DFT results

According to r²SCAN, Cd2AuZn3 [R-3m] has a mean atomic volume of 17 Å^3/atom. At the r²SCAN+rVV10 level, AlCr₂TiC₂ [P6₃/mmc] shows a mean atomic volume of 11 Å^3/atom. At the DFT-LDA level, PbIn₂C [P6₃/mmc] shows a mean atomic volume of 20 Å^3/atom. According to r²SCAN, ψ-In₂Au₃ has a mean atomic volume of 21 Å^3/atom.